an O vacancy with added 2 F near the interface of SiO2 on the polar faces of 4H-SiC, 5.0 Å into the amorphous SiO2 from interface 1, the Si face, (0001), of 4H-SiC against SiO2 / DFT-HSE06 (remark: one site in one model) / net spin moment (charge state 0): 0.00 μB